Compound & Symmetry & Case & Theory & Remark & Substitutional energy [eV] \\
\hline
Mg$_2$RuGa$_3$ & R$\bar{3}$m, No. 166 & Zn substituting for Ga (Zn$_{Ga}$), 1 of 12 replaced & HSE06 & - & 0.01 \\
Ta$_3$Nb$_2$C$_2$N$_3$ & P3m1, No. 156 & Zr substituting for Ta (Zr$_{Ta}$) (site 1 of 3), 1 of 12 replaced & PBEsol & - & 0.35 \\
CrCo$_7$ & Fm$\bar{3}$m, No. 225 & Mn substituting for Cr (Mn$_{Cr}$), 1 of 4 replaced & r²SCAN+rVV10 & - & -1.20 \\
alpha-copper indium diselenide & - & Zn substituting for Cu (Zn$_{Cu}$), 1 of 10 replaced & r²SCAN+D3(BJ) & doubtful: it includes the strain energy of another functional's geometry & -0.05 \\